Computed values

* Se [P3_121], Cl substitutional, under -2.25% of biaxial strain in the (0001) plane, 1 in 27: PET-OMat-S+D3(BJ) (machine-learned potential) substitution energy -0.17 eV
* ordered Ga0.25Al0.75 [Cmmm], substitutional Ge impurity at the Al site (next to 8 Al and 4 Ga), 1 in 24: DFT-PBEsol substitution energy 0.32 eV
* Sc2AlN3 [P-3m1], substitutional O impurity at the N site (next to 3 Al and 3 Sc), 1 in 12: DFT-PBEsol substitution energy -2.74 eV
* SiGe [Imm2], Sb substituting for Ge, 1 in 16: DFT-PBE substitution energy 0.76 eV
* MgVAs2 [P6_3/mmc], substitutional Ga impurity at the Mg site, 1 in 8: SevenNet-l3i5 (machine-learned potential) substitution energy 0.71 eV
* rock-salt AgCl, substitutional Pb impurity at the Ag site, 1 in 16: MACE-MPA-0 (machine-learned potential) substitution energy -1.10 eV
* LiSbSe2, substitutional Bi impurity at the Se site (6-fold site) in a sheet, 1 in 16: PET-MAD-S 1.6 (machine-learned potential) substitution energy 2.23 eV
* ordered Ga0.2Al0.8Sb [Cm], substitutional Cd impurity at the Al site (site 1 of 2), 1 in 12: DFT-PBE (remark: doubtful: it includes the strain energy of another functional's geometry) substitution energy 0.72 eV
* ordered Sb2Se0.5Te2.5 [P2/m], substitutional Cl impurity at the Se site, 1 in 4: r²SCAN+D3(BJ) (remark: doubtful) substitution energy -0.34 eV
* In2GaAsSb2 [P3m1], substitutional Zn impurity at the In site (next to 3 As and 1 Sb), 1 in 8: DFT-PBE substitution energy 0.34 eV
* rock-salt NaF, substitutional Li impurity at the Na site, 1 in 16: DFT-PBE (remark: doubtful: it includes the strain energy of another functional's geometry) substitution energy -0.15 eV
* Mg2SnGeO6 [R3], B substituting for Sn, 1 in 4: DFT-PBE (remark: doubtful) substitution energy 2.58 eV
* montroydite (HgO) [Pnma], substitutional N impurity at the O site, 1 in 16: r²SCAN+D4 (remark: doubtful: it includes the strain energy of another functional's geometry) substitution energy 3.55 eV
* InGa2As3 [P3m1], substitutional Sn impurity at the As site (site 5 of 6), 1 in 18: PET-OMat-S+D3(BJ) (machine-learned potential) substitution energy 1.36 eV
* ordered Hf0.5Zr0.5SiSe0.75S0.25 [Cm], substitutional As impurity at the Si site, 1 in 16: r²SCAN+rVV10 (remark: doubtful: it includes the strain energy of another functional's geometry) substitution energy 0.11 eV
* ZrPt3Si4 [Pm], substitutional Ge impurity at the Si site (site 3 of 4), 1 in 16: PET-OMat-S (machine-learned potential) substitution energy 0.16 eV